Computed values

Formula & System & Method & Remark & Result \\
\hline
model SiOCH: methylated a-SiO2, 2.8 Si-CH3 nm⁻², 1.4 OH nm⁻² & butylsilane adsorbed, surface cell area 1.45 nm², p = 10 Pa & transition-state theory on ωB97M-V//r²SCAN+rVV10 & not checked against measurements; one patch of a glass that a learned potential made; the slab may have a lower form & log10 θ_eq of the intact molecule at 250 °C, neglecting reactions -7.5 \\
clean (111) facet of Pt & MoCl5 adsorbed on a full inhibitor layer of ethanol (bound by EtOH → C2H5O* + ½ H2; 4.2 per nm²), surface cell area 1.67 nm², p = 10 Pa & transition-state theory on optB88-vdW//r²SCAN+rVV10 & not checked against measurements; the reference layer relaxed to a lower form; with estimated vibrations & log10 θ_eq of the intact molecule at 400 °C, neglecting reactions -7.8 \\
amorphous Si3N4 with 4.3 NH2 and 4.3 NH per nm² & bis(ethylcyclopentadienyl)ruthenium adsorbed on a full inhibitor layer of pivalic acid (bound by tBuCOOH + NH2* → C5H9O2* + NH3; 3.4 per nm²), 1.16 nm² cell, gas at 10 Pa & transition-state theory on optB88-vdW//r²SCAN+rVV10 & not checked against measurements; one patch of a glass that a learned potential made; the slab has a lower form; with estimated vibrations & log10 θ_eq of the intact molecule at 250 °C, neglecting reactions -7.0 \\
clean (111) facet of Cu & (cyclopentadienyl)tris(dimethylamido)hafnium adsorbed on a full inhibitor layer of iodoethane (bound by EtI → C2H5* + I*; 2.7 per nm²), surface cell area 1.48 nm², p = 10 Pa & transition-state theory on r²SCAN+rVV10 & not checked against measurements; with estimated vibrations & log10 θ_eq of the intact molecule at 250 °C, neglecting reactions -8.2 \\
bare Ru(0001) & tetrakis(dimethylamido)titanium adsorbed on a full inhibitor layer of acetic acid (bound by AcOH → C2H3O2* + ½ H2; 7.6 per nm²), 1.57 nm² cell, gas at 10 Pa & transition-state theory on rev-vdW-DF2//r²SCAN+rVV10 & not checked against measurements; with estimated vibrations & log10 θ_eq of the intact molecule at 250 °C, neglecting reactions -11.2 \\
amorphous Al2O3 with 7.2 OH per nm² & WCl5 adsorbed on a full inhibitor layer of acetic acid (bound by AcOH + OH* → C2H3O2* + H2O; 5.4 per nm²), less one molecule per cell,, 1.11 nm² cell, gas at 10 Pa & transition-state theory on optB88-vdW//r²SCAN+rVV10 & not checked against measurements; one patch of a glass that a learned potential made; the reference layer relaxed to a lower form; the slab has a lower form; with estimated vibrations & log10 θ_eq of the intact molecule at 400 °C, neglecting reactions -2.6 \\
amorphous HfO2 with 6.7 OH per nm² & tetrakis(tert-butoxo)hafnium adsorbed on a full inhibitor layer of butanethiol (bound by BuSH + OH* → C4H9S* + H2O; 3.3 per nm²), 1.19 nm² cell, gas at 10 Pa & transition-state theory on rev-vdW-DF2//r²SCAN+rVV10 & not checked against measurements; crowded by its periodic images; one patch of a glass that a learned potential made; with estimated vibrations & log10 θ_eq of the intact molecule at 250 °C, neglecting reactions -8.8 \\
clean (110) facet of W & (cyclopentadienyl)trimethoxohafnium adsorbed on a full inhibitor layer of bis(dimethylamino)dimethylsilane (bound by SiMe2(NMe2)2 → SiC4H12N* + C2H6N*; 1.3 per nm²), surface cell area 1.48 nm², p = 10 Pa & transition-state theory on r²SCAN+rVV10 & not checked against measurements; with estimated vibrations & log10 θ_eq of the intact molecule at 250 °C, neglecting reactions -9.0 \\
bare TiN(100) & tricarbonyl(2,3-dimethylbutadiene)ruthenium adsorbed on a full inhibitor layer of pyridine (bound by pyridine → C5H4N* + ½ H2; 4.5 per nm²), less one molecule per cell,, 1.78 nm² cell, gas at 10 Pa & transition-state theory on rev-vdW-DF2//r²SCAN+rVV10 & not checked against measurements; its electronic state is in doubt; with estimated vibrations & log10 θ_eq of the intact molecule at 250 °C, neglecting reactions -11.5 \\
clean (110) facet of Mo & trimethylgallium adsorbed on a full inhibitor layer of (dimethylamino)trimethylsilane (bound by SiMe3(NMe2) → SiC5H14N* + ½ H2; 2.0 per nm²), less one molecule per cell,, surface cell area 1.54 nm², p = 10 Pa & transition-state theory on r²SCAN+rVV10 & not checked against measurements; with estimated vibrations & log10 θ_eq of the intact molecule at 250 °C, neglecting reactions 0.0 \\
clean C54-TiSi2(001) surface & MoCl5 adsorbed on a full inhibitor layer of acetylacetone (enol) (bound by Hacac → C5H7O2* + H*; 2.6 per nm²), less one molecule per cell,, surface cell area 1.57 nm², p = 10 Pa & transition-state theory on rev-vdW-DF2//r²SCAN+rVV10 & not checked against measurements; the slab has a lower form; with estimated vibrations & log10 θ_eq of the intact molecule at 400 °C, neglecting reactions 0.0 \\